Calculated properties

formula, symmetry, method, B0 [GPa]
CsNb3Sb5, P6/mmm, r2SCAN+rVV10, 35
FeCo4As4, I4/m, r2SCAN, 120